UTiNb₂O₁₀ in Fddd, orthorhombic was studied in HSE06, where its lattice thermal conductivity in its best direction at 300 K by the Boltzmann equation in HSE06 equals 3.96 W/(m K).

chalcopyrite CdSiAs₂ in I4̄2d, tetragonal was studied in HSE06, where its lattice thermal conductivity in its best direction at 300 K by the Boltzmann equation in HSE06 equals 8.71 W/(m K).